| Compound | Symmetry | System | Theory | Remark | Result |
|---|---|---|---|---|---|
| CrAs$_2$ | Cmc2$_1$ | (110)-oriented surface, 8.8-Å-thick slab | DFT (r2SCAN) | - | maximum site-projected spin moment 3.185 μ_B |
| TlCrOsO$_6$ | P312 | - | DFT-PBEsol | doubtful: the moment doesn't fit the electron count, so bands are partly filled on this k-mesh | maximum site-projected spin moment 1.719 μ_B |
| Rb2Cu2Mn2Te3S | C2 | - | DFT (LDA) | not the ground state | maximum site-projected spin moment 4.396 μ_B |
| Ce2GeCl2 | P-3m1 | - | rev-vdW-DF2+SOC | - | maximum site-projected spin moment 0.790 μ_B; maximum absolute local orbital moment 0.676 μ_B |
| Li4NbFe3O12 | P2 | - | OFR2 | not the ground state | maximum site-projected spin moment 2.182 μ_B |
| Rb$_2$VF$_2$Br$_4$ | I4/mmm | (101)-oriented surface, 11.6-Å-thick slab | HSE03 | - | maximum site-projected spin moment 1.007 μ_B |
| Ba4V2Se5S3 | P1 | - | hybrid DFT (HSE06) | - | maximum site-projected spin moment 1.068 μ_B |
| PuOF | P4/nmm | (100)-oriented surface, 7.8-Å-thick slab | PBEsol+SOC | - | maximum site-projected spin moment 4.688 μ_B; maximum absolute local orbital moment 2.684 μ_B |
| RuTl2Cl2Br4 | C2/m | (001) face, 5.8 Å thick | hybrid DFT (HSE06) | - | maximum site-projected spin moment 1.630 μ_B |
| Y$_6$MoO$_{12}$ | R-3 | $\mathrm{Ti_{Y}}$ defect, on 1 of 12 sublattice sites | r2SCAN+D3(BJ) | doubtful: differences from other cells or methods may come from unequal k-meshes, smearings or other settings | maximum site-projected spin moment 0.568 μ_B |
| Mo$_2$VSe$_2$Te$_4$ | P3m1 | - | TM | - | maximum site-projected spin moment 1.092 μ_B |
| CrSCl | Pmmn | two-dimensional structure, layer count 1 | LDA+U | - | maximum site-projected spin moment 3.115 μ_B |
| NaMgCuF$_6$ | P312 | - | hybrid DFT (HSE06) | - | maximum site-projected spin moment 1.304 μ_B |
| TlMnAsI$_6$ | P312 | - | DFT (r2SCAN) | - | maximum site-projected spin moment 4.618 μ_B |
| CsMnO$_6$At | P312 | - | DFT-PBEsol | doubtful: the moment doesn't fit the electron count, so bands are partly filled on this k-mesh | maximum site-projected spin moment 2.418 μ_B |
| MoGaO$_3$ | C2/c | - | r2SCAN+D3(BJ)-ATM | not the ground state | maximum site-projected spin moment 1.981 μ_B |